Calculated properties

A Pt atom (in C9H15Pt; bonded to 8 C) of the adsorbed product of the step Pt(MeCp)Me3 → C9H15Pt* + H* (Pt(MeCp)Me3 dissociates at a C-H bond of the ring's methyl) on Pt(111) (clean surface) (adsorption density 0.94 nm⁻²) was studied in r²SCAN+rVV10 (remark: the program warned about the relaxation's electronic state; the product may have lower forms), where its shortest Pt–C bond equals 2.05 Å, its longest Pt–C bond equals 2.49 Å and its height above the topmost non-hydrogen atom of the adsorbate-free surface equals 4.5 Å.